DFT results

Compound; Symmetry; Case; Method; Remark; Result
corundum-type gallium sesquioxide; -; strontium incorporated on the gallium sublattice; DD-RSH-CAM; "the host's gap may be too wide; this method missed its lab check"; "transition level ε(+/−) measured from the VBM 2.01 eV; transition level ε(+/−) measured down from the CBM 3.88 eV"
an O vacancy with added N near the interface of amorphous SiO2 on amorphous InGaZnO4; -; 1.2 Å into the amorphous InGaZnO4 from interface 2; HISS; "one site in one model; the defect moves or rebonds away from this site; an unsure charge correction; the same calculation in HSE06 missed its lab check"; Fermi level above the amorphous InGaZnO4 VBM at which charge states +4 and -1 have equal formation energy 2.30 eV
a-GaZnO (Ga:Zn = 1:5); -; "O atom (neighbours Ga at 1.85 Å (which has 4 O), Zn at 1.93 Å (4 O), Zn at 1.96 Å (4 O); 3.1 Å from the defect) at an O vacancy (charge 0; the missing O was bonded to 4 Zn; nearest metals Zn at 1.6 Å, Zn at 1.7 Å, Zn at 1.9 Å, Zn at 2.4 Å and Zn at 3.1 Å)"; r²SCAN ΔSCF; "not checked against measurements; a learned potential made the glass"; XPS chemical shift ΔEb of the O 1s level relative to its mean in the defect-free film -0.14 eV
diffusion of the pair of substitutional As and a vacancy on Si sites along the Σ5 (001) twist grain boundary in diamond-cubic Si; -; in the 0 charge state; GGA-PBEsol; not checked against measurements; change in defect formation energy on segregation from bulk Si (negative values favour segregation) -1.75 eV
Si3Ge (P-4m2) with a substitutional In concentration of 1.9×10²⁰/cm³ (0.521% of Si lattice sites); -; chemically ordered alloy, neutral supercell dopants, site coordinated by 2 Si + 2 Ge, host r2SCAN lattice constants, mm2 site symmetry, SOC neglected; r²SCAN; "not checked against measurements; another form is close in energy, and other methods may prefer it"; "valence band edge shift due to doping (lowest split component) -0.194 eV; SW of the lowest VBM sublevel 16 %; doping-induced shift of the second-lowest sublevel of the split valence band edge 0.071 eV; VBM spectral weight (second split component from the bottom) 83 %"
α-cristobalite SiO2(101) surface with 4.9 single silanol groups/nm²; -; "reaction Y-O-H* + InMe3 → Y-O-InMe2* + CH4 (next cycle's ligand exchange; following O-H* + YCp3 → O-Y(C5H5)2* + CpH and then O-Y(C5H5)2* + H2O → O-Y(C5H5)(OH)* + CpH and then O-Y(C5H5)(OH)* + H2O → O-Y(OH)2* + CpH; the grafted Y is bonded to three O and one OH of the surface), simulation cell of area 1.63 nm²"; RPBE//r²SCAN+rVV10; "not checked against measurements; a surface group had already gained or lost an atom, unlike in the equation; the reference surface relaxed to a lower form; the starting fragment isn't quite the equation's"; "ΔE_ads of the pre-reaction complex (negative when bound) -0.09 eV; ΔE_rxn (separated reactants → separated products) -0.36 eV; overall reaction energy at the most favourable site found (isolated reactants → isolated products) -0.93 eV; reaction energy ΔEr before product desorption, referenced to the separated reactants -0.29 eV; energy of desorption of the volatile reaction product -0.06 eV"
HfZrO4; Pc; C on O's site next to Mg on Hf's site, polar orthorhombic phase, Hf and Zr in alternate (001) planes, charge -1, spin 1/2, on the O site with 2 Hf and 1 Zr at a mean 2.11 Å, about C1 symmetry, nucleus: O with 2 Hf at 2.06 to 2.38 Å and 2 Zr at 2.14 to 2.18 Å, 2.51 Å from the atom with the most spin; HSE; -; "isotropic hyperfine parameter a for ¹⁷O -28.3 MHz; A_dip(¹⁷O) (A∥ = A_iso + 2A_dip) -5.66 MHz; ¹⁷O CQ -1.19 MHz; EFG asymmetry parameter η 0.35; spin-up minus spin-down electron count in the atom's Voronoi cell 0.043 electrons; s-projected spin magnetization within the atom's PAW sphere 0.003 electrons"
non-crystalline Y2Si2O7; -; one Kr atom, static structure, most stable location in one simulation box, center-to-nearest-atom distance in undisturbed glass: 2 Å, shortest contact: Kr···O 2.89 Å; r²SCAN+rVV10; "a learned potential made the glass; bonds of the glass change"; "Bader atomic charge Q(Kr) 0.00 e; maximum atomic displacement of the glass 2.03 Å; glass strain energy 0.82 eV; residual E_strain (gas removed) 0.16 eV"